BaCo2O4 [C2] by r2SCAN+U -> density 4.79 g/cm³
K2ZnSiS4 [C2] by r2SCAN+rVV10 -> density 2.47 g/cm³, cohesive energy 3.77 eV/atom
tetragonal HfCs₄S₄ [P4̄2₁c] by DFT (PBE) -> density 3.81 g/cm³, energy above competing phases -27 meV/atom, cohesive energy 3.78 eV/atom
cubic ReTiBa₂O₆ [Fm3̄m] by DFT (r2SCAN) -> density 7.75 g/cm³, cohesive energy 6.21 eV/atom, states at Fermi level 0.089 per eV per atom